Calculated properties

Formula & Symmetry & System & Method & Remark & Substitution energy E_sub [eV] \\
\hline
Al2Co4NbTi & P-4m2 & Ta substitutional on Nb (Ta(Nb)), 1 of 4 replaced & hybrid DFT (HSE06) & - & -0.17 \\
tsumoite (BiTe) & - & Sr substitutional on Bi (Sr(Bi)) (site 3 of 3), 1 of 18 replaced & rev-vdW-DF2 & doubtful & -0.70 \\
Ir2TiScLa & I-4m2 & Zr substitutional on Sc (Zr(Sc)), 1 of 5 replaced & DFT-PBEsol & - & 0.14 \\
zircon-type HfSiO4 & - & K substitutional on Hf (K(Hf)), 1 of 8 replaced & DFT (r2SCAN) & doubtful: it includes the strain energy of another functional's geometry & 15.76 \\
NiY6Br10 & P-1 & Se substitutional on Br (Se(Br)) (site 4 of 5), 1 of 20 replaced & MACE-MPA-0+D3(BJ) (machine-learned potential) & - & 1.05 \\
RhSi3As2 & P1 & Ru substitutional on Rh (Ru(Rh)) (site 1 of 2), 1 of 6 replaced & PET-OMat-S (machine-learned potential) & - & 0.66 \\
D019 Co3Mo & - & Nb substitutional on Mo (Nb(Mo)), 1 of 6 replaced & DFT (r2SCAN) & - & -0.63 \\
Sn3TiS6Se2 & R-3m & Te substitutional on Se (Te(Se)), 1 of 4 replaced & hybrid DFT (HSE06) & doubtful: it includes the strain energy of another functional's geometry & 0.54 \\